When monoclinic Hf₀.₅Zr₀.₅O₂, space group P21/c, doped with lanthanum (6.25% of cation sites) and containing 1.56% compensating oxygen vacancies (polar-phase (001) in-plane lattice, ε∥ = +3%, this phase in its lowest-energy epitaxial orientation, single quasirandom Hf₁₅Zr₁₅La₂O₆₃ supercell) is calculated with LDA (remark: not checked against measurements), the orientationally averaged static dielectric constant, clamped cell is 19.6, the static permittivity normal to the film at fixed strain, with its long axis in the film's plane and its twofold axis in the film's plane is 21.9, the tr(ε∞)/3 is 5.09, the smallest principal static relative permittivity, strain-clamped is 16.8, the intermediate principal static dielectric constant (strain-clamped) is 20.1 and the largest principal static dielectric constant at fixed strain is 21.9.
We ran PBEsol on monoclinic HfO₂, space group P21/c, doped with gadolinium (6.25% of cation sites) and containing 1.56% compensating oxygen vacancies (cell and ions relaxed to zero stress, single Hf₃₀Gd₂O₆₃ SQS cell) and found that its orientationally averaged static dielectric constant, clamped cell is 18.1, its smallest principal static relative permittivity, strain-clamped is 15.2, its intermediate principal static dielectric constant (strain-clamped) is 18.5 and its largest principal static dielectric constant at fixed strain is 20.4.
We ran HSE06 on monoclinic (P21/c) ZrO2 with La on 6.25% of the cation sites, Gd on 6.25% of the cation sites and compensating vacancies on 3.12% of the O sites (stress-free, one quasi-random Zr28La2Gd2O62 cell) and found that its orientationally averaged static dielectric constant, clamped cell is 20.2, its smallest principal static relative permittivity, strain-clamped is 17.5, its intermediate principal static dielectric constant (strain-clamped) is 20.7 and its largest principal static dielectric constant at fixed strain is 22.4.
We ran HSE06 on the polar Pca2₁ phase of ZrO₂ with 12.5 cat.% Lu and 12.5 cat.% Nb (cell and ions relaxed to zero stress, single Zr₂₄Lu₄Nb₄O₆₄ SQS cell) and found that its orientationally averaged static dielectric constant, clamped cell is 27.1, its static relative permittivity εr along the long axis a at constant strain is 22.1, its ε22(0), electronic plus ionic, at fixed strain is 29.4 and its ε33^S (static, polar axis c) is 29.7.
We ran r²SCAN on monoclinic ZrO₂, space group P21/c, doped with erbium (6.25% of cation sites) and containing 1.56% compensating oxygen vacancies (polar-phase (001) in-plane lattice, ε∥ = +2%, this phase in its lowest-energy epitaxial orientation, single quasirandom Zr₃₀Er₂O₆₃ supercell) (remark: not checked against measurements) and found that its orientationally averaged static dielectric constant, clamped cell is 19.6, its static permittivity normal to the film at fixed strain, with its long axis in the film's plane and its twofold axis in the film's plane is 21.9, its tr(ε∞)/3 is 4.75, its smallest principal static relative permittivity, strain-clamped is 17.0, its intermediate principal static dielectric constant (strain-clamped) is 20.0 and its largest principal static dielectric constant at fixed strain is 21.9.
We ran LDA on Ruddlesden-Popper Sr5Ti4O13 ((001) film at -2% biaxial strain, space group Ccce, the ideal Ruddlesden-Popper cell's axes a ≤ b, single domain at 0 K and fixed strain) (remark: the same calculation in r2SCAN+rVV10 missed its lab check) and found that its directionally averaged static relative permittivity εr is 73.8, its static out-of-plane permittivity is 61.9, its a-axis static dielectric constant is 79.8, its static dielectric constant along b is 79.8 and its c-axis static dielectric constant is 61.9.
We ran r2SCAN+rVV10 on monoclinic HfO₂, space group P21/c, doped with aluminum (6.25% of cation sites) and containing 1.56% compensating oxygen vacancies (polar-phase (001) in-plane lattice, ε∥ = -3%, this phase in its lowest-energy epitaxial orientation, single quasirandom Hf₃₀Al₂O₆₃ supercell) (remark: not checked against measurements) and found that its orientationally averaged static dielectric constant, clamped cell is 16.5, its static permittivity normal to the film at fixed strain, with its long axis along the film's normal and its twofold axis in the film's plane is 14.5, its tr(ε∞)/3 is 4.54, its smallest principal static relative permittivity, strain-clamped is 13.9, its intermediate principal static dielectric constant (strain-clamped) is 17.2 and its largest principal static dielectric constant at fixed strain is 18.5.
When perovskite SrTiO3 with 1 W for Ti and 1 Sr vacancy in 8 formula units (lowest arrangement found, stress-free, space group R3, pseudocubic axes a ≤ b ≤ c, single domain at 0 K and fixed strain) is calculated with PBEsol (remark: the same calculation in r2SCAN+rVV10 missed its lab check; the cell is polar, so this may be a frozen ferroelectric's response; omits the quantum motion that keeps real SrTiO3 non-polar), the directionally averaged static relative permittivity εr is 117, the a-axis static dielectric constant is 117, the static dielectric constant along b is 117 and the c-axis static dielectric constant is 117.